Calculated properties

Calculations on MgYGe(001) surface in I4/mmm, tetragonal (slab thickness = 22.7 Å) with hybrid DFT (HSE06) yield a DOS within ~0.2 eV of E<sub>F</sub> of 0.248 states/eV per atom.